Within PET-OMat-S (machine-learned potential), Fe₂Co₃ (R-3m) (remark: not the ground state) is found to have an average volume per atom of 10.8 Å3/atom. U₂OsAl₃ (P6₃/mmc) was studied in r2SCAN meta-GGA (remark: doubtful), where its average volume per atom equals 18.8 Å3/atom. Within r²SCAN+SOC, KTlCdSnTe₄ (I222) is found to have an average volume per atom of 34.3 Å3/atom. Mg5S3Se2 (Immm) was studied in DFT (PBEsol), where its average volume per atom equals 18.5 Å3/atom.